At the rVV10 level, CoAuIn (space group Imma) (remark: doubtful: it includes the strain energy of another functional's geometry) shows a formation enthalpy of 0.1 eV per atom.
According to DFT (r2SCAN), AlPt2Zn2Ga2 (space group R-3m) has a formation enthalpy of -0.5 eV per atom.
According to DFT-LDA, RuMo3C2N2 (space group P-3m1) (remark: doubtful: it includes the strain energy of another functional's geometry) has a formation enthalpy of -0.5 eV per atom.
At the WC level, NaBaLaWO6 (space group F-43m) (remark: doubtful: it includes the strain energy of another functional's geometry) shows a formation enthalpy of -2.7 eV per atom.